First-principles data

CoPdSi (F-43m), on the lattice of IrPdSi | LDA | electronic density of states near the Fermi level (within about 0.2 eV) 0.751 states/eV per atom | mean carrier speed at the Fermi energy 3.706 10⁵ m/s | largest atomic spin magnetic moment 0.000 Bohr magnetons
MoZrSi<sub>2</sub> (No. 11), same cell size and shape as ZrTiSi<sub>2</sub> | LDA | electronic density of states near the Fermi level (within about 0.2 eV) 0.723 states/eV per atom
AuPd<sub>5</sub> (No. 123) | LDA (remark: doubtful) | electronic density of states near the Fermi level (within about 0.2 eV) 1.672 states/eV per atom
NbNiAg (P63/mmc) | rVV10 | electronic density of states near the Fermi level (within about 0.2 eV) 0.925 states/eV per atom
Zn2Ga2Sn (P-3m1) | LDA | electronic density of states near the Fermi level (within about 0.2 eV) 0.407 states/eV per atom
YTiGe (P4/nmm), on the lattice of YZrGe | MS0 | electronic density of states near the Fermi level (within about 0.2 eV) 0.913 states/eV per atom
Mo<sub>2</sub>HfSiC<sub>4</sub> (No. 156) | BLYP | electronic density of states near the Fermi level (within about 0.2 eV) 0.356 states/eV per atom
BaCd3Te4 (Cmmm) | MS0 | electronic density of states near the Fermi level (within about 0.2 eV) 0.436 states/eV per atom
Ga4NP2As (R3m), at 6 GPa | TM (remark: doubtful: the cell isn't fully relaxed) | electronic density of states near the Fermi level (within about 0.2 eV) 0.053 states/eV per atom
ScGe (Cmcm), +0.8% biaxial strain in the (001) plane | HSE06 | electronic density of states near the Fermi level (within about 0.2 eV) 0.383 states/eV per atom | mean carrier speed at the Fermi energy 5.921 10⁵ m/s | E<sub>strain</sub> 1.593 meV per atom | average of the two in-plane principal stresses (tension taken as positive) 1.602 GPa
AuK<sub>2</sub>Br<sub>2</sub>Cl<sub>2</sub> (No. 65), (001) in-plane biaxial strain of -1.5%, no out-of-plane cell relaxation | r2SCAN | electronic density of states near the Fermi level (within about 0.2 eV) 0.433 states/eV per atom | E<sub>strain</sub> 1.623 meV per atom | average of the two in-plane principal stresses (tension taken as positive) -0.627 GPa
Au2CdSnSeSTe2 (Cm, no. 8) | AM05 | electronic density of states near the Fermi level (within about 0.2 eV) 0.059 states/eV per atom
AgY2Sc (P4/mmm), on the lattice of MgY2Sc | MS-B86bl | electronic density of states near the Fermi level (within about 0.2 eV) 1.748 states/eV per atom | mean carrier speed at the Fermi energy 2.030 10⁵ m/s
MoRhCu2 (P4/mmm), on the lattice of TiRhCu2 | HISS | electronic density of states near the Fermi level (within about 0.2 eV) 0.671 states/eV per atom | mean carrier speed at the Fermi energy 3.929 10⁵ m/s
Ru<sub>3</sub>Nb (No. 194), same cell size and shape as WRu<sub>3</sub> | PBEsol | electronic density of states near the Fermi level (within about 0.2 eV) 1.319 states/eV per atom
GaHg<sub>2</sub>Y<sub>3</sub> (No. 123), same cell size and shape as Y<sub>3</sub>Au<sub>2</sub>Ga | PBEsol | electronic density of states near the Fermi level (within about 0.2 eV) 0.949 states/eV per atom
PbPd<sub>5</sub> (No. 12) | optB86b-vdW | electronic density of states near the Fermi level (within about 0.2 eV) 0.690 states/eV per atom
SnCu<sub>3</sub> (No. 194), [1-100]–[11-20] shear strain: +2.25% | PBEsol | electronic density of states near the Fermi level (within about 0.2 eV) 0.283 states/eV per atom | E<sub>strain</sub> 0.336 meV per atom | shear stress τ 0.450 GPa
Ag<sub>2</sub>CuSr<sub>3</sub>As<sub>3</sub> (No. 155), -2% equibiaxial strain in (10-10) | r2SCAN | electronic density of states near the Fermi level (within about 0.2 eV) 0.124 states/eV per atom | E<sub>strain</sub> 7.357 meV per atom | average of the two in-plane principal stresses (tension taken as positive) -2.516 GPa
Pt<sub>2</sub>PdAs<sub>2</sub> (No. 166), same cell size and shape as PdPt<sub>2</sub>Sb<sub>2</sub> | PBEsol | electronic density of states near the Fermi level (within about 0.2 eV) 0.435 states/eV per atom
Pb<sub>2</sub>CuNi (No. 164) | HSE06 | electronic density of states near the Fermi level (within about 0.2 eV) 0.339 states/eV per atom | mean carrier speed at the Fermi energy 10.92 10⁵ m/s | VRH shear modulus G 29.04 GPa | E<sub>VRH</sub> 77.58 GPa | elastic stiffness constant C<sub>11</sub> 108.3 GPa | elastic stiffness constant C<sub>12</sub> 70.29 GPa
InRu<sub>2</sub>Y<sub>3</sub> (No. 123), +1% equibiaxial strain in (110) | WC | electronic density of states near the Fermi level (within about 0.2 eV) 0.552 states/eV per atom
InCu<sub>2</sub>Ba<sub>2</sub> (No. 71) | LDA | electronic density of states near the Fermi level (within about 0.2 eV) 0.685 states/eV per atom
ZnCuPdLa (No. 160) | HSE06 | electronic density of states near the Fermi level (within about 0.2 eV) 0.471 states/eV per atom | mean carrier speed at the Fermi energy 6.001 10⁵ m/s | VRH shear modulus G 28.26 GPa | E<sub>VRH</sub> 75.11 GPa | elastic stiffness constant C<sub>11</sub> 125.6 GPa | elastic stiffness constant C<sub>12</sub> 58.97 GPa